Simulation summary

HSE06 on r2SCAN geometries run on reduced-density amorphous InGaZnO4 (ρ = 5.24 g cm⁻³), In atom (neighbours O at 2.08, 2.08, 2.09, 2.20 and 2.28 Å; nearest metal Zn at 3.09 Å; 4.31 Å from the defect) at an O vacancy holding one H (charge 0; as H on metal; the missing O was bonded to 2 In and 2 Zn; nearest metals In at 2.0 Å, Zn at 2.2 Å, Zn at 2.2 Å, In at 2.2 Å and Ga at 2.7 Å) (remark: not checked against measurements; a learned potential made the glass; it may ionize in a larger cell; this method's Ga and In couplings were 30 to 70% too small in two measured radicals; the isotropic part lacks core polarization; this form is never the stable one in HSE06) finished: isotropic hyperfine constant A_iso of ¹¹⁵In = 108 MHz, ¹¹⁵In HFCC (smallest-magnitude principal component) = 104 MHz, ¹¹⁵In A-tensor principal value (middle by absolute value) = 104 MHz, A_max(¹¹⁵In) (hyperfine principal value of largest magnitude) = 117 MHz